Calculated properties

When HfZr5O6 (hafnium zirconium oxide) (P-62m) is calculated with DFT-HSE06, the ZrO–HfO mixing energy (P-62m endmembers as reference) is -7.234 meV atom⁻¹.